* pristine W(110), ordered monolayer of the carboxylic acid C19H38O2 (R-COOH → RCOO* + ½ H2, R = octadecyl), areal density 4.04 nm⁻², 2-molecule supercell: optB88-vdW on rev-vdW-DF2 geometries (remark: not checked against measurements) reaction energy per molecule (from the uncoated surface and the gas, negative if favourable) -4.29 eV
* pristine Cu(111), ordered monolayer of the phosphonic acid C6H6F9O3P (R-PO(OH)2 → RPO3H* + ½ H2, R = 1H,1H,2H,2H-perfluorohexyl), areal density 3.64 nm⁻², 2-molecule supercell: rev-vdW-DF2 (remark: not checked against measurements) reaction energy per molecule (from the uncoated surface and the gas, negative if favourable) -1.66 eV, reaction energy per area (from the uncoated surface and the gas, negative if favourable) -6.0 eV/nm², work function of the uncoated surface 5.05 eV
* pristine Ru(0001), ordered monolayer of the thiol C12H10S (R-SH → RS* + ½ H2, R = biphenyl-4-yl), areal density 4.54 nm⁻², 2-molecule supercell: r²SCAN+rVV10 on rev-vdW-DF2 geometries (remark: not checked against measurements) reaction energy per molecule (from the uncoated surface and the gas, negative if favourable) -2.95 eV, work function of the uncoated surface 5.16 eV
* pristine Au(111), ordered monolayer of the phosphonic acid C10H6F17O3P (R-PO(OH)2 → RPO3H* + ½ H2, R = 1H,1H,2H,2H-perfluorodecyl), areal density 3.43 nm⁻², 1-molecule supercell: r²SCAN+rVV10 on rev-vdW-DF2 geometries (remark: not checked against measurements; without the herringbone reconstruction) reaction energy per molecule (from the uncoated surface and the gas, negative if favourable) -1.40 eV, work function of the uncoated surface 5.26 eV